compound, symmetry, case, observed, functional, remark, result
NbS2, -, 2D form, -, PBE+D3(BJ), -, enthalpy of formation -1.08 eV/atom
face-centered cubic Al, -, -, "a = 4.05 Å (fcc, 298 K, X-ray diffraction), density 2.7 g/cm³ (cubic, 293 K)", DFT (PBE), -, a-axis lattice constant 4.039 angstrom; calculated density 2.719 g cm⁻³; mean nearest-neighbour distance 2.856 angstrom; mean interatomic distance between aluminum and its 12 nearest neighbouring atoms 2.856 angstrom
AlInB2Sb4, P-4m2, "SL with (m, n) = (1, 1)", -, PET-MAD-S 1.6 (machine-learned potential), -, incompressibility 66 GPa
cubic BaSnO3, -, -, -, DFT (PBE), doubtful: it includes the strain energy of another functional's geometry, enthalpy of formation -2.02 eV/atom
PdPtBiSn, P-6m2, 4 + 4 superlattice, -, DFT (PBE), -, theoretical energy band gap 0.00 eV
ZrSnSe2S2, Cm, "SL with (m, n) = (1, 1)", -, r2SCAN+D3(BJ), -, mean interatomic distance between sulfur and its 3 nearest neighbouring atoms 2.588 angstrom; mean interatomic distance between selenium and its 3 nearest neighbouring atoms 2.705 angstrom
Cs2V2I3Br3, P-6m2, "SL with (m, n) = (1, 1)", -, r2SCAN+rVV10, doubtful: it includes the strain energy of another functional's geometry, enthalpy of formation -1.63 eV/atom
InGaAlAs2Sb, Pmm2, "SL with (m, n) = (1, 1)", -, DFT (PBE), -, theoretical energy band gap 0.00 eV